Computed values

[LDA+SOC] ordered LaCr2Si1.5Ge0.5C in I4mm, no. 107: total magnetic moment per atom = 0.05 μB/atom
[DFT (r2SCAN)] CoPt8 in I4/mmm, -0.75% biaxial strain in the (001) plane: total magnetic moment per atom = 0.45 μB/atom
[DFT (PBEsol)] Ag4Ru in R-3m, no. 166, at the lattice parameters of RuPt4 (remark: doubtful): total magnetic moment per atom = 0.11 μB/atom
[r2SCAN+rVV10+SOC] AsMnS4 in C2/m, no. 12: total magnetic moment per atom = 0.38 μB/atom